Simulation summary

Ca on Al's site next to Li on Al's site in wurtzite AlN [P63mc] (charge -2, spin 1/2, about Cs symmetry, nucleus: Al with 4 N at 1.86 to 1.90 Å, 4.5 Å from the atom with the most spin, mean of 2 alike) was studied in DFT-HSE06 (remark: the isotropic part lacks core polarization), where its ²⁷Al isotropic hyperfine coupling constant equals 3.05 MHz and its b(²⁷Al) = (A<sub>∥</sub> − A<sub>iso</sub>)/2 equals 1.06 MHz.
A F–Mg defect pair (FO–MgAl) in α-Al<sub>2</sub>O<sub>3</sub> [R-3c] (charge +1, spin 1/2, about C1 symmetry, nucleus: Al with 6 O at 1.83 to 1.98 Å, 1.88 Å from the atom with the most spin) was studied in DFT-HSE06 (remark: HSE06, which gave the structure, may spread the hole too far; the isotropic part lacks core polarization), where its ²⁷Al isotropic hyperfine coupling constant equals -22.0 MHz and its b(²⁷Al) = (A<sub>∥</sub> − A<sub>iso</sub>)/2 equals 0.90 MHz.